First-principles data

Task: estimate the r2SCAN with the coupling to phonons result for MoCrB4 in R3m.
Answer: electronic heat capacity coefficient γ_el (r2SCAN functional) 6.60 mJ/(mol K²)

Q: What does r2SCAN with the coupling to phonons give for intermetallic MoRu7 in P-6m2?
A: The electronic heat capacity coefficient γ_el (r2SCAN functional) is 24.42 mJ/(mol K²).

Q: What does r2SCAN with the coupling to phonons give for the tantalum niobium carbide Ta2NbC3 in Immm?
A: The electronic heat capacity coefficient γ_el (r2SCAN functional) is 7.87 mJ/(mol K²).

Task: estimate the r2SCAN with the coupling to phonons result for intermetallic MoRh8 in P-6m2.
Answer: electronic heat capacity coefficient γ_el (r2SCAN functional) 36.38 mJ/(mol K²)

Q: What does r2SCAN with the coupling to phonons give for the scandium nickel phosphide Sc3Ni20P6 in Fm-3m?
A: The electronic heat capacity coefficient γ_el (r2SCAN functional) is 40.80 mJ/(mol K²).

Task: estimate the r2SCAN with the coupling to phonons result for Ti4GeN3 in P6_3/mmc.
Answer: electronic heat capacity coefficient γ_el (r2SCAN functional) 12.43 mJ/(mol K²)